Simulation summary

According to r2SCAN, Ni$_5$SnSb (space group No. 123) has a ΔE$_f$ of -0.1 eV atom⁻¹.

At the HSE06 level, Pt$_3$Ni$_2$Al (space group No. 65) (remark: doubtful) shows a ΔE$_f$ of -0.7 eV atom⁻¹.

At the MS-PBEl level, TlAlPAs (space group I41md) shows a ΔE$_f$ of 0.0 eV atom⁻¹.

At the r2SCAN level, Co$_5$PtCu (space group No. 107) (remark: doubtful: it includes the strain energy of another functional's geometry) shows a ΔE$_f$ of 0.0 eV atom⁻¹.

At the vdW-DF2 level, BaZnSb$_2$ (space group No. 139) (remark: doubtful: it includes the strain energy of another functional's geometry) shows a ΔE$_f$ of -0.6 eV atom⁻¹.

According to r2SCAN, GaAlAsSb (space group No. 10) has a ΔE$_f$ of -0.1 eV atom⁻¹.

At the PBEsol level, InCuGa$_2$O$_4$ (space group No. 187) shows a ΔE$_f$ of -1.5 eV atom⁻¹.

According to PBEsol, Pb$_2$TiO$_3$F$_2$ (space group No. 129) has a ΔE$_f$ of -2.4 eV atom⁻¹.

At the r²SCAN+SOC level, PdCuGa$_2$ (space group No. 123) shows a ΔE$_f$ of -0.3 eV atom⁻¹.

According to PET-MAD-S 1.6 (machine-learned potential), Sc$_2$AuIn (space group No. 123) has a ΔE$_f$ of -0.7 eV atom⁻¹.

According to PBEsol, LaNi2In (space group P63/mmc) has a ΔE$_f$ of -0.4 eV atom⁻¹.

According to r2SCAN, Au$_2$Ag$_2$Ga (space group No. 15) has a ΔE$_f$ of -0.1 eV atom⁻¹.

According to RPA@PBEsol, Fe$_3$Ni (space group No. 65) (remark: doubtful: it includes the strain energy of another functional's geometry) has a ΔE$_f$ of 0.0 eV atom⁻¹.

At the LDA level, Ti$_2$Si$_2$MoC$_5$ (space group No. 156) (remark: doubtful: it includes the strain energy of another functional's geometry) shows a ΔE$_f$ of 0.1 eV atom⁻¹.

At the LDA level, TlSnSbBr$_6$ (space group No. 149) (remark: doubtful: it includes the strain energy of another functional's geometry) shows a ΔE$_f$ of -0.9 eV atom⁻¹.

According to r2SCAN, Ge7Si (space group P-43m) has a ΔE$_f$ of 0.0 eV atom⁻¹.

According to r2SCAN, CaPtPdGe$_2$ (space group No. 119) has a ΔE$_f$ of -0.8 eV atom⁻¹.

At the LDA level, AgCuIn (space group No. 187) (remark: doubtful: it includes the strain energy of another functional's geometry) shows a ΔE$_f$ of 0.1 eV atom⁻¹.

At the BEEF-vdW level, Sn$_4$SSe$_6$Te (space group No. 156) (remark: doubtful: it includes the strain energy of another functional's geometry) shows a ΔE$_f$ of -0.3 eV atom⁻¹.

According to r²SCAN+rVV10, Ag$_2$Cu$_2$Zn (space group No. 166) has a ΔE$_f$ of 0.1 eV atom⁻¹.

According to mBEEF, Sn3Si3N8 (space group C2) (remark: doubtful: it includes the strain energy of another functional's geometry) has a ΔE$_f$ of -0.4 eV atom⁻¹.

According to PBEsol, W3Pt (space group Pm-3n) has a ΔE$_f$ of 0.0 eV atom⁻¹.

According to mBEEF, ZrSnTe$_4$ (space group No. 36) (remark: doubtful: it includes the strain energy of another functional's geometry) has a ΔE$_f$ of -0.6 eV atom⁻¹.

At the r2SCAN level, Pt5CuZn4 (space group P4/mmm) shows a ΔE$_f$ of -0.5 eV atom⁻¹.